Relaxed structures from a DFT study of SiH3SiH2SiH2 adsorbed on Si-terminated IrSi(011) (axes b < a < c) precovered with 4.4 PF3 per nm²

They can include metastable forms and reference structures, such as a clean host or a free molecule. Learned potentials proposed many of the starting structures, and made any amorphous part.

A slab (F21H7Ir48P7Si51), relaxed in rev-vdW-DF2 with the first 48 atoms held:
134
Lattice="13.176 0 0 -5.5698 11.9409 0 0 0 27.5" pbc="T T F"
Si 6.923 2.416 6
Si -0.296 2.818 6
Si 2.237 5.401 6
Si 8.194 5.803 6
Si -2.449 8.386 6
Si 3.507 8.788 6
Si 6.04 11.371 6
Si -1.179 11.774 6
Ir 0.398 0.6 6.788
Ir 4.62 2.107 6.788
Ir 8.888 3.585 6.788
Ir -0.066 5.092 6.788
Ir 4.201 6.571 6.788
Ir 8.423 8.078 6.788
Ir -0.485 9.556 6.788
Ir 3.737 11.063 6.788
Ir 6.696 0.194 7.05
Ir 10.963 1.672 7.05
Ir 2.009 3.179 7.05
Ir 6.277 4.657 7.05
Ir -2.677 6.164 7.05
Ir 1.59 7.643 7.05
Ir 5.812 9.15 7.05
Ir -3.096 10.628 7.05
Si 2.703 0.961 7.837
Si 8.66 1.364 7.837
Si 11.193 3.947 7.837
Si 3.973 4.349 7.837
Si 6.506 6.932 7.837
Si -0.713 7.334 7.837
Si 1.82 9.917 7.837
Si 7.777 10.319 7.837
Si 12.434 0.724 8.916
Si 5.215 1.126 8.916
Si 7.747 3.709 8.916
Si 0.528 4.111 8.916
Si 3.061 6.694 8.916
Si 9.018 7.096 8.916
Si -1.625 9.68 8.916
Si 4.331 10.082 8.916
Ir 10.131 0.415 9.704
Ir 1.222 1.894 9.704
Ir 5.444 3.401 9.704
Ir 9.712 4.879 9.704
Ir 0.758 6.386 9.704
Ir 5.025 7.864 9.704
Ir -3.929 9.371 9.704
Ir 0.339 10.849 9.704
Ir 3.298 0.007 9.904
Ir 7.534 1.496 9.887
Ir 11.778 2.971 9.924
Ir 2.847 4.478 9.909
Ir 7.106 5.975 9.902
Ir -1.84 7.469 9.892
Ir 2.417 8.952 9.889
Ir 6.656 10.448 9.898
Si 2.669 11.193 10.732
Si 3.542 2.251 10.784
Si 9.443 2.691 10.779
Si -1.121 5.225 10.78
Si 4.779 5.659 10.776
Si 7.37 8.211 10.78
Si 0.081 8.651 10.759
Si -4.603 11.637 10.771
Si 0.087 2.255 11.823
Si 6.174 2.467 11.834
Si 8.574 5.128 11.835
Si 3.883 8.099 11.846
Si -0.86 11.096 11.841
Si 5.289 11.388 11.808
Si 1.51 5.455 11.864
Si -3.236 8.438 11.857
Ir 6.852 0.271 12.446
Ir 6.298 4.832 12.505
Ir -2.481 6.256 12.485
Ir 1.588 7.846 12.479
Ir 6.013 9.212 12.508
Ir -3.138 10.809 12.5
Ir 11.019 1.837 12.599
Ir 2.183 3.275 12.573
Ir 3.298 10.232 13.137
Si 9.057 0.615 13.238
Ir 4.184 1.294 13.185
Ir 8.388 2.865 13.192
Ir 3.677 5.851 13.216
Ir 8.025 7.246 13.18
Ir -1.051 8.847 13.2
Ir 7.439 11.809 13.173
Si 4.455 3.617 13.329
Ir -0.467 4.332 13.315
Si -0.248 6.639 13.322
Si 5.684 7.032 13.325
Si 0.956 10.03 13.32
Si 1.831 1.073 13.363
Si 10.374 4.094 13.364
Si 8.243 9.579 13.508
Si 11.548 0.927 14.718
H 8.321 9.639 15.235
P 4.505 0.875 15.324
P 8.194 6.636 15.299
P 3.506 9.707 15.262
H 10.406 0.202 15.361
P 8.051 2.64 15.381
P 3.376 5.718 15.405
P -1.471 8.779 15.36
P -0.329 4.213 15.521
Si 7.789 11.127 15.513
F 9.197 5.527 15.827
H 12.216 1.607 15.866
F 2.616 8.574 15.899
F 4.899 9.246 15.872
F -0.19 11.622 15.885
H -4.1 11.707 15.942
F 7.586 1.248 15.968
F 6.903 6.099 16.03
F -2.113 7.502 16.026
F 5.167 2.044 16.146
F 3.624 4.313 16.106
F -2.362 9.849 16.109
F -0.287 5.621 16.238
F 2.069 6.089 16.186
F 3.291 0.71 16.324
F 9.366 2.729 16.255
F 0.867 3.515 16.286
F 7.174 3.58 16.28
F 4.371 6.538 16.313
F -0.213 8.868 16.31
F -1.499 3.687 16.448
F 8.521 7.728 16.397
F 3.167 10.795 16.355
Si 6.734 10.781 17.624
H 5.379 11.379 17.743
H 6.707 9.328 17.952
H 7.671 11.486 18.55

A slab (F21H7Ir48P7Si51), relaxed in rev-vdW-DF2 with the first 48 atoms held:
134
Lattice="13.176 0 0 -5.5698 11.9409 0 0 0 27.5" pbc="T T F"
Si 6.923 2.416 6
Si -0.296 2.818 6
Si 2.237 5.401 6
Si 8.194 5.803 6
Si -2.449 8.386 6
Si 3.507 8.788 6
Si 6.04 11.371 6
Si -1.179 11.774 6
Ir 0.398 0.6 6.788
Ir 4.62 2.107 6.788
Ir 8.888 3.585 6.788
Ir -0.066 5.092 6.788
Ir 4.201 6.571 6.788
Ir 8.423 8.078 6.788
Ir -0.485 9.556 6.788
Ir 3.737 11.063 6.788
Ir 6.696 0.194 7.05
Ir 10.963 1.672 7.05
Ir 2.009 3.179 7.05
Ir 6.277 4.657 7.05
Ir -2.677 6.164 7.05
Ir 1.59 7.643 7.05
Ir 5.812 9.15 7.05
Ir -3.096 10.628 7.05
Si 2.703 0.961 7.837
Si 8.66 1.364 7.837
Si 11.193 3.947 7.837
Si 3.973 4.349 7.837
Si 6.506 6.932 7.837
Si -0.713 7.334 7.837
Si 1.82 9.917 7.837
Si 7.777 10.319 7.837
Si 12.434 0.724 8.916
Si 5.215 1.126 8.916
Si 7.747 3.709 8.916
Si 0.528 4.111 8.916
Si 3.061 6.694 8.916
Si 9.018 7.096 8.916
Si -1.625 9.68 8.916
Si 4.331 10.082 8.916
Ir 10.131 0.415 9.704
Ir 1.222 1.894 9.704
Ir 5.444 3.401 9.704
Ir 9.712 4.879 9.704
Ir 0.758 6.386 9.704
Ir 5.025 7.864 9.704
Ir -3.929 9.371 9.704
Ir 0.339 10.849 9.704
Ir 7.537 1.493 9.908
Ir 2.851 4.487 9.897
Ir 7.103 5.964 9.898
Ir -1.838 7.499 9.888
Ir 2.406 8.945 9.917
Ir 6.647 10.452 9.898
Ir -2.267 11.934 9.894
Ir -1.367 3.001 9.956
Si -1.168 5.297 10.624
Si 3.58 2.226 10.747
Si 4.772 5.665 10.749
Si -4.59 11.604 10.748
Si 9.449 2.668 10.811
Si 7.353 8.209 10.756
Si 0.096 8.635 10.788
Si 2.655 11.197 10.774
Si 0.043 1.952 11.827
Si 1.423 5.411 11.829
Si 3.811 8.092 11.848
Si -3.238 8.389 11.847
Si -0.828 11.081 11.843
Si 6.178 2.435 11.855
Si 8.527 5.062 11.867
Si 5.248 11.391 11.853
Ir 2.182 3.176 12.431
Ir -2.552 6.174 12.391
Ir 6.85 0.237 12.546
Ir 6.232 4.838 12.49
Ir 5.96 9.196 12.479
Ir -3.115 10.782 12.476
Ir 10.903 1.783 12.557
Ir 1.528 7.753 12.572
Ir -0.541 4.107 12.651
Ir 4.201 1.272 13.22
Ir 8.328 2.875 13.206
Ir 3.591 5.81 13.17
Ir 7.968 7.236 13.185
Ir -1.075 8.771 13.172
Ir 3.283 10.206 13.181
Ir 7.438 11.781 13.205
Si 1.87 1.011 13.332
Si 4.399 3.595 13.303
Si 5.614 7.014 13.325
Si 8.201 9.56 13.338
Si 0.93 9.973 13.345
Si 9.08 0.604 13.354
Si -0.368 6.48 13.411
Si 10.373 4.063 13.487
Si -0.687 4.287 14.983
H 10.857 4.434 15.144
H -0.449 5.92 15.099
P 2.987 5.691 15.272
P 8.047 6.79 15.34
P -1.644 8.864 15.297
P 3.463 9.708 15.322
P 6.934 11.909 15.336
P 4.252 0.934 15.398
P 7.85 2.75 15.364
F 2.139 4.441 15.79
F -3.076 9.29 15.829
F 11.319 0.858 15.893
F 4.341 8.518 15.896
F 6.443 3.104 15.987
F 7.051 5.749 15.994
F 2.086 6.782 15.975
F 8.067 1.37 16.12
F 9.358 6.316 16.084
F 2.143 9.415 16.149
F -2.374 11.931 16.101
F 5.528 0.461 16.189
F -0.778 9.829 16.196
F 6.674 10.623 16.213
F 0.456 0.592 16.259
F 3.923 2.211 16.277
F -1.485 7.608 16.256
F 7.695 7.989 16.306
F 3.999 10.83 16.289
F 8.735 3.602 16.363
F 4.112 5.621 16.374
Si -0.386 3.671 17.271
H 11.586 2.831 17.549
H 0.853 2.869 17.465
H 0.562 6.583 18.239
H -1.817 6.153 18.623
Si -0.447 5.57 18.656
H -0.14 5.099 20.04

A slab (F21H7Ir48P7Si51), relaxed in rev-vdW-DF2 with the first 48 atoms held:
134
Lattice="13.176 0 0 -5.5698 11.9409 0 0 0 27.5" pbc="T T F"
Si 6.923 2.416 6
Si -0.296 2.818 6
Si 2.237 5.401 6
Si 8.194 5.803 6
Si -2.449 8.386 6
Si 3.507 8.788 6
Si 6.04 11.371 6
Si -1.179 11.774 6
Ir 0.398 0.6 6.788
Ir 4.62 2.107 6.788
Ir 8.888 3.585 6.788
Ir -0.066 5.092 6.788
Ir 4.201 6.571 6.788
Ir 8.423 8.078 6.788
Ir -0.485 9.556 6.788
Ir 3.737 11.063 6.788
Ir 6.696 0.194 7.05
Ir 10.963 1.672 7.05
Ir 2.009 3.179 7.05
Ir 6.277 4.657 7.05
Ir -2.677 6.164 7.05
Ir 1.59 7.643 7.05
Ir 5.812 9.15 7.05
Ir -3.096 10.628 7.05
Si 2.703 0.961 7.837
Si 8.66 1.364 7.837
Si 11.193 3.947 7.837
Si 3.973 4.349 7.837
Si 6.506 6.932 7.837
Si -0.713 7.334 7.837
Si 1.82 9.917 7.837
Si 7.777 10.319 7.837
Si 12.434 0.724 8.916
Si 5.215 1.126 8.916
Si 7.747 3.709 8.916
Si 0.528 4.111 8.916
Si 3.061 6.694 8.916
Si 9.018 7.096 8.916
Si -1.625 9.68 8.916
Si 4.331 10.082 8.916
Ir 10.131 0.415 9.704
Ir 1.222 1.894 9.704
Ir 5.444 3.401 9.704
Ir 9.712 4.879 9.704
Ir 0.758 6.386 9.704
Ir 5.025 7.864 9.704
Ir -3.929 9.371 9.704
Ir 0.339 10.849 9.704
Ir 7.537 1.493 9.908
Ir 2.851 4.487 9.896
Ir 7.103 5.964 9.898
Ir -1.838 7.499 9.888
Ir 2.407 8.945 9.917
Ir 6.647 10.453 9.898
Ir -2.267 11.934 9.895
Ir -1.367 3.001 9.955
Si -1.168 5.297 10.624
Si 3.58 2.227 10.748
Si 4.772 5.664 10.749
Si -4.59 11.604 10.749
Si 9.449 2.668 10.811
Si 7.353 8.209 10.757
Si 0.096 8.636 10.789
Si 2.655 11.197 10.774
Si 0.044 1.952 11.827
Si 1.424 5.412 11.829
Si 3.812 8.093 11.848
Si -3.237 8.39 11.847
Si -0.827 11.082 11.843
Si 6.178 2.435 11.855
Si 8.527 5.063 11.867
Si 5.248 11.391 11.853
Ir 2.182 3.177 12.432
Ir -2.551 6.175 12.39
Ir 6.851 0.238 12.548
Ir 6.233 4.839 12.49
Ir 5.96 9.196 12.48
Ir -3.115 10.783 12.478
Ir 10.903 1.784 12.555
Ir 1.529 7.754 12.571
Ir -0.54 4.108 12.651
Ir 4.202 1.273 13.22
Ir 8.329 2.875 13.207
Ir 3.592 5.811 13.17
Ir 7.969 7.236 13.185
Ir -1.073 8.772 13.172
Ir 3.284 10.207 13.181
Ir 7.438 11.782 13.203
Si 1.87 1.012 13.333
Si 4.4 3.595 13.304
Si 5.615 7.015 13.325
Si 8.202 9.561 13.338
Si 0.932 9.974 13.345
Si 9.081 0.605 13.355
Si -0.367 6.481 13.412
Si 10.373 4.063 13.487
Si -0.686 4.287 14.983
H 10.856 4.435 15.142
H -0.452 5.92 15.099
P 2.987 5.693 15.272
P 8.05 6.791 15.34
P -1.642 8.865 15.298
P 3.465 9.708 15.322
P 6.936 11.912 15.334
P 4.254 0.936 15.399
P 7.852 2.75 15.365
F 2.139 4.443 15.79
F -3.073 9.292 15.832
F 11.319 0.859 15.89
F 4.343 8.518 15.896
F 6.447 3.105 15.99
F 7.055 5.75 15.995
F 2.086 6.784 15.975
F 8.069 1.37 16.121
F 9.362 6.319 16.083
F -2.374 11.934 16.103
F 5.529 0.464 16.19
F 2.145 9.416 16.151
F -0.775 9.832 16.195
F 6.678 10.627 16.214
F 0.457 0.599 16.255
F 3.925 2.214 16.277
F -1.48 7.611 16.257
F 7.698 7.99 16.305
F 4.003 10.829 16.289
F 8.739 3.602 16.364
F 4.112 5.623 16.374
Si -0.389 3.67 17.271
H 11.589 2.822 17.548
H 0.856 2.877 17.464
H 0.54 6.587 18.242
H -1.839 6.145 18.61
Si -0.466 5.57 18.654
H -0.168 5.104 20.041

A slab (F21H7Ir48P7Si51), relaxed in rev-vdW-DF2 with the first 48 atoms held:
134
Lattice="13.176 0 0 -5.5698 11.9409 0 0 0 27.5" pbc="T T F"
Si 6.923 2.416 6
Si -0.296 2.818 6
Si 2.237 5.401 6
Si 8.194 5.803 6
Si -2.449 8.386 6
Si 3.507 8.788 6
Si 6.04 11.371 6
Si -1.179 11.774 6
Ir 0.398 0.6 6.788
Ir 4.62 2.107 6.788
Ir 8.888 3.585 6.788
Ir -0.066 5.092 6.788
Ir 4.201 6.571 6.788
Ir 8.423 8.078 6.788
Ir -0.485 9.556 6.788
Ir 3.737 11.063 6.788
Ir 6.696 0.194 7.05
Ir 10.963 1.672 7.05
Ir 2.009 3.179 7.05
Ir 6.277 4.657 7.05
Ir -2.677 6.164 7.05
Ir 1.59 7.643 7.05
Ir 5.812 9.15 7.05
Ir -3.096 10.628 7.05
Si 2.703 0.961 7.837
Si 8.66 1.364 7.837
Si 11.193 3.947 7.837
Si 3.973 4.349 7.837
Si 6.506 6.932 7.837
Si -0.713 7.334 7.837
Si 1.82 9.917 7.837
Si 7.777 10.319 7.837
Si 12.434 0.724 8.916
Si 5.215 1.126 8.916
Si 7.747 3.709 8.916
Si 0.528 4.111 8.916
Si 3.061 6.694 8.916
Si 9.018 7.096 8.916
Si -1.625 9.68 8.916
Si 4.331 10.082 8.916
Ir 10.131 0.415 9.704
Ir 1.222 1.894 9.704
Ir 5.444 3.401 9.704
Ir 9.712 4.879 9.704
Ir 0.758 6.386 9.704
Ir 5.025 7.864 9.704
Ir -3.929 9.371 9.704
Ir 0.339 10.849 9.704
Ir 7.537 1.493 9.908
Ir 2.851 4.487 9.897
Ir 7.103 5.964 9.898
Ir -1.838 7.499 9.888
Ir 2.407 8.945 9.917
Ir 6.647 10.453 9.898
Ir -2.267 11.934 9.895
Ir -1.367 3.001 9.956
Si -1.168 5.297 10.625
Si 3.58 2.227 10.748
Si 4.773 5.665 10.749
Si -4.59 11.604 10.749
Si 9.449 2.668 10.811
Si 7.353 8.209 10.757
Si 0.097 8.635 10.788
Si 2.655 11.197 10.774
Si 0.044 1.952 11.827
Si 1.424 5.411 11.829
Si 3.812 8.093 11.848
Si -3.238 8.39 11.847
Si -0.827 11.082 11.843
Si 6.179 2.436 11.855
Si 8.528 5.063 11.867
Si 5.248 11.391 11.853
Ir 2.182 3.177 12.432
Ir -2.551 6.175 12.391
Ir 6.851 0.237 12.547
Ir 6.233 4.839 12.49
Ir 5.96 9.197 12.48
Ir -3.115 10.783 12.477
Ir 10.904 1.784 12.557
Ir 1.529 7.754 12.572
Ir -0.54 4.108 12.652
Ir 4.202 1.273 13.22
Ir 8.329 2.876 13.207
Ir 3.592 5.811 13.17
Ir 7.969 7.237 13.185
Ir -1.073 8.771 13.171
Ir 3.284 10.207 13.181
Ir 7.438 11.782 13.204
Si 1.87 1.012 13.333
Si 4.4 3.596 13.304
Si 5.616 7.015 13.326
Si 8.202 9.561 13.338
Si 0.932 9.974 13.344
Si 9.081 0.605 13.355
Si -0.367 6.481 13.412
Si 10.373 4.064 13.487
Si -0.686 4.286 14.984
H 10.858 4.436 15.143
H -0.451 5.919 15.101
P 2.987 5.692 15.272
P 8.052 6.792 15.34
P -1.641 8.868 15.296
P 3.463 9.709 15.323
P 6.934 11.906 15.335
P 4.253 0.94 15.399
P 7.853 2.751 15.365
F 2.137 4.444 15.79
F -3.073 9.293 15.83
F 11.322 0.857 15.894
F 4.342 8.52 15.897
F 6.448 3.107 15.99
F 7.057 5.75 15.995
F 2.088 6.785 15.975
F 8.07 1.371 16.121
F 9.364 6.319 16.082
F 2.142 9.415 16.149
F -2.374 11.938 16.105
F 5.529 0.469 16.192
F -0.775 9.837 16.192
F 6.669 10.618 16.209
F 0.458 0.582 16.261
F 3.924 2.219 16.276
F -1.477 7.615 16.258
F 7.7 7.99 16.306
F 3.998 10.831 16.29
F 8.741 3.602 16.363
F 4.113 5.62 16.374
Si -0.382 3.665 17.27
H 0.855 2.859 17.456
H 11.589 2.828 17.552
H 0.577 6.573 18.236
H -1.803 6.152 18.624
Si -0.435 5.564 18.655
H -0.128 5.093 20.039

A slab (F21Ir48P7Si48), relaxed in rev-vdW-DF2 with the first 48 atoms held:
124
Lattice="13.176 0 0 -5.5698 11.9409 0 0 0 27.5" pbc="T T F"
Si 6.923 2.416 6
Si -0.296 2.818 6
Si 2.237 5.401 6
Si 8.194 5.803 6
Si -2.449 8.386 6
Si 3.507 8.788 6
Si 6.04 11.371 6
Si -1.179 11.774 6
Ir 0.398 0.6 6.788
Ir 4.62 2.107 6.788
Ir 8.888 3.585 6.788
Ir -0.066 5.092 6.788
Ir 4.201 6.571 6.788
Ir 8.423 8.078 6.788
Ir -0.485 9.556 6.788
Ir 3.737 11.063 6.788
Ir 6.696 0.194 7.05
Ir 10.963 1.672 7.05
Ir 2.009 3.179 7.05
Ir 6.277 4.657 7.05
Ir -2.677 6.164 7.05
Ir 1.59 7.643 7.05
Ir 5.812 9.15 7.05
Ir -3.096 10.628 7.05
Si 2.703 0.961 7.837
Si 8.66 1.364 7.837
Si 11.193 3.947 7.837
Si 3.973 4.349 7.837
Si 6.506 6.932 7.837
Si -0.713 7.334 7.837
Si 1.82 9.917 7.837
Si 7.777 10.319 7.837
Si 12.434 0.724 8.916
Si 5.215 1.126 8.916
Si 7.747 3.709 8.916
Si 0.528 4.111 8.916
Si 3.061 6.694 8.916
Si 9.018 7.096 8.916
Si -1.625 9.68 8.916
Si 4.331 10.082 8.916
Ir 10.131 0.415 9.704
Ir 1.222 1.894 9.704
Ir 5.444 3.401 9.704
Ir 9.712 4.879 9.704
Ir 0.758 6.386 9.704
Ir 5.025 7.864 9.704
Ir -3.929 9.371 9.704
Ir 0.339 10.849 9.704
Ir 3.308 0 9.911
Ir 7.532 1.499 9.903
Ir -1.384 2.99 9.908
Ir 2.847 4.48 9.898
Ir 7.103 5.966 9.897
Ir -1.84 7.475 9.901
Ir 2.415 8.954 9.898
Ir 6.653 10.456 9.891
Si -4.552 11.608 10.708
Si 3.555 2.247 10.781
Si 9.449 2.684 10.763
Si -1.135 5.237 10.767
Si 4.774 5.656 10.766
Si 7.379 8.207 10.76
Si 0.084 8.655 10.776
Si 2.652 11.201 10.766
Si 0.064 2.195 11.828
Si 8.551 5.14 11.849
Si 1.492 5.447 11.845
Si 3.848 8.125 11.845
Si 5.218 11.412 11.835
Si 6.147 2.452 11.86
Si -3.223 8.441 11.873
Si -0.809 11.097 11.877
Ir 6.872 0.263 12.52
Ir 10.933 1.87 12.494
Ir 2.186 3.269 12.516
Ir 6.256 4.848 12.505
Ir -2.487 6.237 12.504
Ir 1.58 7.838 12.5
Ir 5.98 9.21 12.459
Ir -3.084 10.793 12.573
Ir 7.443 11.828 12.749
Ir 4.181 1.297 13.194
Ir 8.323 2.869 13.201
Ir -0.498 4.244 13.233
Ir 3.632 5.854 13.218
Ir 8.002 7.272 13.152
Ir -1.028 8.82 13.211
Ir 3.334 10.265 13.211
Si 9.109 0.653 13.349
Si 1.796 1.059 13.307
Si 10.334 4.06 13.349
Si 5.649 7.038 13.319
Si 4.417 3.629 13.373
Si -0.251 6.581 13.352
Si 8.181 9.639 13.375
Si 0.992 10.013 13.397
P 4.237 0.806 15.349
P 7.786 2.77 15.339
P -0.324 3.46 15.294
P 2.972 5.884 15.321
P 8.116 6.81 15.314
P 3.886 9.911 15.316
P -1.456 8.686 15.373
F 0.859 2.52 15.767
F 1.637 6.584 15.804
F 5.094 9.008 15.793
F 11.689 2.58 15.899
F 9.03 5.678 15.931
F 7.285 1.405 15.964
F 6.711 3.715 15.998
F -1.93 7.319 16.016
F -0.413 11.626 15.975
F 2.891 0.395 16.075
F 2.763 4.519 16.094
F 6.789 6.438 16.095
F -2.471 9.633 16.112
F 4.308 11.209 16.119
F 4.608 1.974 16.342
F 8.547 7.985 16.275
F -0.219 8.91 16.326
F 2.813 9.372 16.342
F 8.948 3.015 16.372
F 3.932 6.555 16.373
F -0.236 4.514 16.46
